Calculated properties

Task: estimate the GGA-PBEsol result for CaMnSi2O6 (space group R-3) (-2% uniaxial strain along [11-20]).
Answer: magnetization M 0.50 μB per atom

Q: What does BEEF-vdW give for alpha-MoCl3?
A: The magnetization M is 0.00 μB per atom.

Task: estimate the HSE06+D3(BJ) result for 1T-VSe2 (space group P-3m1) (under +3% shear between [1-100] and [11-20]) (remark: doubtful: the cells may be in different spin or electronic states, so their differences needn't come from the stated change).
Answer: magnetization M 0.38 μB per atom

Q: What does LDA (VWN) give for NiIrFe (space group I4mm)?
A: The magnetization M is 0.81 μB per atom.